Calculated properties

[r2SCAN] cubic InHf3B [Pm-3m]: calculated band gap Eg = 0.00 eV
[AM05] NiCu2Al [F-43m], on the lattice of PtCu2Al: electronic DOS in a window of about ±0.2 eV centered on the Fermi energy = 0.441 states/eV per atom, mean magnitude of the group velocity on the Fermi surface = 7.641 10⁵ m/s, largest local magnetic moment (spin contribution) = 0.000 μ_B
[optB88-vdW] tetragonal SnInMg2Sr [I4mm]: cell volume per atom = 28.4 Å^3/atom
[PBEsol] triclinic ordered Mg0.25Zn0.75SiAs2 [P1] (remark: doubtful): relative permittivity εr (electronic contribution, averaged over directions) = 12.01, orientationally averaged refractive index in the long-wavelength limit = 3.465
[DD-r²SCANH] trigonal BiMgRaH [P3m1]: calculated minimum direct band gap = 2.519 eV
[PET-OMat-S (machine-learned potential)] beta1-AlCu3 [Fm-3m], -0.75% axial strain in the [111] direction: lowest optical phonon frequency at Γ (imaginary shown as negative) = 154.8 cm-1
[HSE06+BSE] rhombohedral CuLuO2 [R-3m] (remark: doubtful): exciton binding energy (lowest direct state) = 0.942 eV, EX (lowest bright state) = 3.695 eV, refractive index at 589 nm including excitonic effects = 2.326
[HISS] triclinic ordered VOI0.5Br1.5 [P1]: calculated band gap Eg = 1.82 eV
[r²SCAN+rVV10] tetragonal VNO [I4_1md]: cell volume per atom = 10.7 Å^3/atom
[HSE06] tetragonal PdW8 [I4/mmm]: calculated band gap Eg = 0.00 eV
[r2SCAN] rutile vanadium dioxide (remark: without LO-TO splitting): top zone-centre optical mode = 645 cm-1 [measured: VO2 (low-temperature phase, P21/c): highest zone-centre phonon = 710 cm⁻¹ (infrared-active, E perpendicular to a_m, infrared spectroscopy)]
[r²SCAN+SOC] tetragonal CuAg2SbS4 [I-42m] (remark: doubtful: it includes the strain energy of another functional's geometry): heat of formation = -0.22 eV atom⁻¹
[r2SCAN] monoclinic In2CaS3O [Cm]: static εr = 14.9
[HSE06] MgAgNiAl [F-43m]: calculated band gap Eg = 0.00 eV
[r2SCAN] rhombohedral HfIn2ZnO6 [R3], in the unit cell of ZnIn2GeO6: ⟨dNN⟩ = 2.002 angstrom, average distance from the Hf site to its 6 nearest neighbors = 2.062 angstrom
[HSE06] ScInZnSe3 [Cmcm]: calculated band gap Eg = 1.84 eV
[rev-vdW-DF2] monoclinic ferrous pyrophosphate [C2/m]: magnetic moment = 0.73 μB per atom
[SG4] orthorhombic ordered Hf0.5Ti0.5Si [Amm2]: heat of formation = -0.91 eV atom⁻¹
[r²SCAN+D3(BJ)] trigonal Zr2HfS2Se4 [P3m1], 6 GPa: lowest optical phonon frequency at Γ (imaginary shown as negative) = 35.18 cm-1
[PBEsol+SOC] tetragonal Ni2RhSc [P4/mmm], in the unit cell of ScRhPt2: magnetic moment = 0.24 μB per atom
[PBEsol] tetragonal Pd7Co [I4/mmm]: elastic modulus C13 = 174.7 GPa, elastic modulus C33 = 263.7 GPa, elastic modulus C44 = 103.1 GPa, largest local magnetic moment (spin contribution) = 2.166 μ_B, Poisson's ratio νH in the Hill approximation = 0.341, longitudinal wave speed cL in a polycrystal = 5.055 km s⁻¹
[PBEsol] orthorhombic VNb4Ge [Amm2] (remark: doubtful: the cell and its end members may not have kept one structure): mixing enthalpy with respect to Cmmm V5Ge and Cmmm Nb5Ge = 35.06 meV per atom
[GW (G₀W₀@r²SCAN)] ZnHfN2 [P3m1], +4.5% uniaxial strain along [0001]: calculated minimum direct band gap = 3.092 eV
[PET-OMat-S (machine-learned potential)] monoclinic ordered MgHf0.5Ti0.5N2 [P2/m]: bulk elastic modulus = 195 GPa
[PBEsol] rhombohedral ordered In0.6Ga0.4As0.2Sb0.8 [R3m], -2.25% axial strain in the [0001] direction: lowest optical phonon frequency at Γ (imaginary shown as negative) = 25.06 cm-1
[PET-OMAD-S (machine-learned potential)] orthorhombic HfSnSi2O8 [Cmmm]: cell volume per atom = 10.0 Å^3/atom
[PBEsol] tetragonal VBa2O4 [I4/mmm], +3% equibiaxial strain in (100): calculated band gap Eg = 0.00 eV
[PET-OMAD-S (machine-learned potential)] wurtzite beryllium selenide: cell volume per atom = 16.9 Å^3/atom
[HSE06] orthorhombic ordered Cd0.5Zn0.5S0.75Se0.25 [Cmm2], +3.6% [010] uniaxial strain, lateral dimensions fixed: calculated band gap Eg = 2.08 eV
[EAM (force field)] tetragonal Al4Ag [I4/mmm] (remark: without LO-TO splitting): top zone-centre optical mode = 276 cm-1
[PBEsol+SOC] rhombohedral MnPdO2 [R-3m]: electronic DOS in a window of about ±0.2 eV centered on the Fermi energy = 0.596 states/eV per atom, largest local magnetic moment (spin contribution) = 3.114 μ_B, largest absolute orbital contribution to an atom's magnetic moment = 0.021 μ_B
[LDA] orthorhombic Bi4Se3O4 [Amm2]: cell volume per atom = 19.4 Å^3/atom